DFT results

[non-SCC DFTB (tight binding)] SiO2 (#182), -0.75% biaxial strain in the (11-20) plane: strain energy = 0.972 meV atom⁻¹, average in-plane stress (σxx + σyy)/2 (tensile > 0) = -1.402 GPa
[DFT (PBE)] monoclinic WO3 (#14), -2.4% uniaxial strain along [100]: strain energy = 1.365 meV atom⁻¹
[GFN1-xTB (tight binding)] Pb7SSe3Te3 (#8), +4.5% shear strain between [100] and [010] (remark: doubtful: the cells may differ in a second way, such as a distortion that only some of them made, so their differences needn't come from the stated change): strain energy = -9.649 meV atom⁻¹, τ = 0.275 GPa
[PET-OMat-S+D3(BJ) (machine-learned potential)] ordered Sn0.5Ge0.5Se2 (#82), +0.75% biaxial strain in the (001) plane (remark: doubtful: it relaxed to a cell whose proportions differ from the given one's by over 8%): strain energy = 0.158 meV atom⁻¹, average in-plane stress (σxx + σyy)/2 (tensile > 0) = 0.117 GPa
[MACE-MPA-0 (machine-learned potential)] Pd3As2Se2 (C2/m), +1.8% shear strain between [010] and [001]: strain energy = 0.207 meV atom⁻¹, τ = 0.187 GPa
[vdW-DF-C09] SnBaP2O8 (#12), -1.5% uniaxial strain along [010]: strain energy = 1.601 meV atom⁻¹, uniaxial tensile stress (negative in compression) = -2.472 GPa
[DFT-LDA] ordered Sn0.5Ge0.5STe0.25Se0.75, 2D sheet, -0.8% biaxial strain in its plane: strain energy = 1.620 meV atom⁻¹, average in-plane stress (tensile positive) = -0.806 N/m
[DFT (PBE)] MgCd3Zn2O6 (Cm), -0.8% biaxial strain in the (001) plane: strain energy = 0.866 meV atom⁻¹, average in-plane stress (σxx + σyy)/2 (tensile > 0) = -1.161 GPa
[rigid-ion Morse (force field)] θ-Al2O3 (C2/m), +1.6% uniaxial strain along [010], other dimensions held: strain energy = 2.681 meV atom⁻¹, uniaxial tensile stress (negative in compression) = 5.896 GPa
[DFT (PBEsol)] ordered Hf0.5Zr0.5O2 (#59), -0.8% uniaxial strain along [100]: strain energy = 0.580 meV atom⁻¹, uniaxial tensile stress (negative in compression) = -1.980 GPa
[DFT (PBE)] GaAs, +0.75% biaxial strain in the (110) plane: strain energy = 1.000 meV atom⁻¹, average in-plane stress (σxx + σyy)/2 (tensile > 0) = 0.989 GPa
[MACE-MPA-0 (machine-learned potential)] Ni3Co (#139), +2% uniaxial strain along [001]: strain energy = 2.734 meV atom⁻¹, uniaxial tensile stress (negative in compression) = 4.078 GPa
[PET-OMat-S (machine-learned potential)] NiAs-type CrTe (#194), +2% biaxial strain in the (0001) plane (remark: not the ground state): strain energy = 5.246 meV atom⁻¹, average in-plane stress (σxx + σyy)/2 (tensile > 0) = 1.652 GPa
[PBE+D3(BJ)] Sn2TiS3Se3 (#156), -1.6% uniaxial strain along [1-100] (remark: doubtful: the cells may differ in a second way, such as a distortion that only some of them made, so their differences needn't come from the stated change): strain energy = 1.820 meV atom⁻¹
[CHGNet 0.3.0 (machine-learned potential)] ordered In0.4Ga0.6P0.4As0.6 (#44), -4.5% uniaxial strain along [001]: strain energy = 3.172 meV atom⁻¹, uniaxial tensile stress (negative in compression) = -0.823 GPa
[PET-OMat-S (machine-learned potential)] Ti2ZrBa3O9 (#35), -0.8% biaxial strain in the (100) plane: strain energy = 1.353 meV atom⁻¹, average in-plane stress (σxx + σyy)/2 (tensile > 0) = -2.009 GPa
[rev-vdW-DF2] Bi2SbGaTe6 (#8), +1.5% biaxial strain in the (100) plane: strain energy = 2.339 meV atom⁻¹, average in-plane stress (σxx + σyy)/2 (tensile > 0) = 0.775 GPa
[Stillinger-Weber (force field)] ordered Cd0.4Zn0.6S0.6Se0.4 (#160), +1.6% biaxial strain in the (0001) plane, other dimensions held: strain energy = 6.070 meV atom⁻¹, average in-plane stress (σxx + σyy)/2 (tensile > 0) = 2.588 GPa
[DFT (PBE)] ordered Sc0.6Al0.4N (#166), -3% biaxial strain in the (0001) plane: strain energy = 32.72 meV atom⁻¹, average in-plane stress (σxx + σyy)/2 (tensile > 0) = -17.59 GPa
[CHGNet 0.3.0 (machine-learned potential)] InBa2SbSe5 (#36), -1.5% biaxial strain in the (001) plane: strain energy = 0.871 meV atom⁻¹, average in-plane stress (σxx + σyy)/2 (tensile > 0) = -0.319 GPa
[MACE-MPA-0 (machine-learned potential)] Sn2GeSi3N8 (Pm), -3% biaxial strain in the (001) plane, other dimensions held: strain energy = 21.30 meV atom⁻¹, average in-plane stress (σxx + σyy)/2 (tensile > 0) = -9.347 GPa
[MACE-MPA-0 (machine-learned potential)] ordered Sc0.5Al0.5N (#123), -1.6% biaxial strain in the (110) plane: strain energy = 7.178 meV atom⁻¹, average in-plane stress (σxx + σyy)/2 (tensile > 0) = -7.281 GPa
[PET-MAD-S 1.6 (machine-learned potential)] In2Sc2YN5 (#160), +2% biaxial strain in the (0001) plane, other dimensions held: strain energy = 13.55 meV atom⁻¹, average in-plane stress (σxx + σyy)/2 (tensile > 0) = 8.412 GPa
[MACE-MPA-0 (machine-learned potential)] TiYGe (#129), +1.2% biaxial strain in the (001) plane: strain energy = 3.216 meV atom⁻¹, average in-plane stress (σxx + σyy)/2 (tensile > 0) = 2.020 GPa